Task: estimate the GGA-PBEsol result for SrRhCl6 in R-3m.
Answer: lowest zone-center optical phonon frequency (negative if imaginary) -37.49 1/cm

Task: estimate the vdW-DF3-opt1 result for NiCu6Zn in P4/mmm.
Answer: computed band gap 0.00 eV

Task: estimate the optB88-vdW result for IrAl2 in Fm-3m.
Answer: cell volume per atom 17.4 Å³ per atom

Task: estimate the HSE06+D3 result for AgBS2 in C2/c (-2% biaxial strain in the (001) plane).
Answer: computed direct gap Eg,dir 2.992 eV, energy relative to the unstrained structure 4.778 meV atom⁻¹ and mean in-plane stress (negative in compression) -1.881 GPa

Task: estimate the r2SCAN meta-GGA result for Hf2InN in P63/mmc.
Answer: density of electronic states g(E) within roughly 0.2 eV on either side of the Fermi level 0.343 states/eV per atom

Task: estimate the GGA-PBEsol result for MgSn3O4 in Cmcm.
Answer: cell volume per atom 16.8 Å³ per atom

Q: What does r2SCAN meta-GGA give for Mg3HgS4 in P-43m (at 4 GPa)?
A: The length of lattice vector a is 5.608 Å, the crystallographic density Dx is 3.782 g cm⁻³, the average nearest-neighbor distance ⟨dNN⟩ is 2.414 Å, the shortest center-to-vertex distance in the Hg coordination polyhedron is 2.523 Å, the maximum first-shell Hg–neighbour separation r_max is 2.523 Å and the relative change in volume ΔV/V0 is -5.702 %.

Task: estimate the PBEsol+D3 result for KRb2TeF in P4/mmm.
Answer: ΔHf -1.89 eV/atom